Simulation summary

r²SCAN run on tetragonal Pd₆PtGa (space group P4/mmm) finished: formation energy = -0.24 eV per atom